DFT results

r2SCAN+rVV10 gives C₂₄H₁₂F₈I₂N₆O₂ (P1̄, triclinic) a nearest neighbours (H–O) of 0.99 Å, a nearest neighbours (C–H) of 1.08 Å, a nearest neighbours (N–N) of 1.26 Å, a nearest neighbours (C–N) of 1.28 Å, a nearest neighbours (C–F) of 1.33 Å and a nearest neighbours (C–C) of 1.38 Å.
HSE predicts that Ag₂NiF₄ (Pbam, orthorhombic) has a calculated band gap of 2.69 eV.
r²SCAN predicts that La₂MgIr₃Si₄ (P4̄m2, tetragonal) has an electrons per atom (filled shells, La 5d) of 2.3, a band centre from the Fermi level (filled shells, La 5d) of -2.75 eV, an electrons per atom (filled shells, La 4f) of 0.2, a band centre from the Fermi level (filled shells, La 4f) of -2.00 eV, an electrons per atom (filled shells, Ir 5d) of 8.1 and a band centre from the Fermi level (filled shells, Ir 5d) of -2.97 eV.
r2SCAN+U predicts that PuTa₄O₁₁ (P6₃22, hexagonal) has a nearest neighbours (Ta–O) of 1.97 Å and a nearest neighbours (Pu–O) of 2.47 Å.
r²SCAN gives Mg₂Au₈Zn (Immm, orthorhombic) a plasma frequency of 6.06 eV, a rms Fermi velocity of 10.1 ×10⁵ m/s, a resistivity times mean free path of 14.5 ×10⁻¹⁶ Ω m², a lowest plasma frequency of 5.16 eV, a highest plasma frequency of 6.80 eV and a resistivity times mean free path along best axis of 12.0 ×10⁻¹⁶ Ω m².
r2SCAN+rVV10 gives Ba2Ni2Cu (R-3m) a mean Bader charge (Ba) of 0.67 e, a mean Bader charge (Ni) of -0.49 e and a mean Bader charge (Cu) of -0.37 e.
r²SCAN predicts that Mg2B (R-3m) has an elastic constant (C11) of 190 GPa, an elastic constant (C12) of 34.0 GPa, an elastic constant (C13) of 17.7 GPa, an elastic constant (C33) of 119 GPa, an elastic constant (C44) of 23.6 GPa and an elastic constant (C14) of 3.4 GPa.
r2SCAN+rVV10 gives Y₃Sb₂As (I4/mmm, tetragonal) a nearest neighbours (Y–As) of 2.90 Å and a nearest neighbours (Y–Sb) of 3.04 Å.